Compound & Symmetry & System & Theory & Remark & IP [eV] \\
\hline
TiS2 & C2/m, No. 12 & 2D sheet, 1 layer & r2SCAN+D3(BJ) & - & 6.07 \\
(001)-oriented InCa3N3 surface & Cmcm, No. 63 & 12.5 Å film & vdW-DF-C09 & - & 3.23 \\
LaBiO3 & Pnma & (100) surface, 6.5 Å film & r²SCAN & - & 5.57 \\
4H-AgI & P6_3mc, No. 186 & 2D sheet, 2 layers & r²SCAN & - & 5.94 \\
Mo3W2S10 & Cm, No. 8 & 2D sheet, 2 layers & vdW-DF-cx & doubtful & 5.54 \\
(10-10)-oriented CrLiCs2Br6 surface & P-3m1, No. 164 & 6.4 Å film & r²SCAN & - & 5.85 \\
Fr2PoCl4Br2 & I4/mmm & (101) surface, 12.4 Å film & HSE12 & - & 7.12 \\
(110)-oriented half-Heusler CdNaAs surface & - & 4.6 Å film & r²SCAN & - & 3.52 \\
(110)-oriented Bi2AlGa surface & I-42d, No. 122 & 4.5 Å film & MS-B86bl & - & 4.47 \\
(11-20)-oriented BiKSeTe surface & R3m, No. 160 & 8.7 Å film & r2SCAN+D4 & - & 4.65 \\
(001)-oriented ZnMgTe2 surface & Pnma, No. 62 & 11.5 Å film & r²SCAN & - & 5.11 \\
KAuBr3 & - & (100) film, about 11 Å thick (on the ordered crystal's own axes), with I for the outermost Br & optB88-vdW & - & 5.45 \\
(11-20)-oriented FeNaO6I surface & P312, No. 149 & 10.0 Å film & HISS & - & 9.30 \\
RbHS & Cmcm & (100) surface, 7.3 Å film & GGA-PBEsol & - & 4.21 \\
ε-InSe & P-6m2 & sheet, 3 layers & HSE06@PBE & - & 5.87 \\
(10-11)-oriented 4H-Ge surface & - & 7.6 Å film, hydrogen-capped & r²SCAN & - & 4.71 \\